Stillinger-Weber (force field) gives Cd3Hg2Te5 (Imm2) (remark: without LO-TO splitting) a top zone-centre optical mode of 200 cm^-1.
PET-MAD-S 1.6+D3(BJ) (machine-learned potential) gives MgBrAt (C2/m) (remark: without LO-TO splitting) a top zone-centre optical mode of 258 cm^-1.
DFT-PBEsol gives LaPd4Sn2 (I4/mcm) (remark: without LO-TO splitting) a top zone-centre optical mode of 219 cm^-1.
DFT-PBEsol gives BaMgPt2Al (I-4m2) (remark: without LO-TO splitting) a top zone-centre optical mode of 295 cm^-1.
MACE-MPA-0 (machine-learned potential) gives Hf4BiAsP2 (P-6m2) (remark: without LO-TO splitting) a top zone-centre optical mode of 343 cm^-1.
DFT (r2SCAN) gives Ag5F3Br2 (C2/m) (remark: without LO-TO splitting) a top zone-centre optical mode of 243 cm^-1.
PET-OMat-S (machine-learned potential) gives Ta4WRu (P4/mmm) (remark: without LO-TO splitting) a top zone-centre optical mode of 196 cm^-1.
SevenNet-0 (machine-learned potential) gives Mg3Y3PdCu2 (P-62m) (remark: without LO-TO splitting) a top zone-centre optical mode of 231 cm^-1.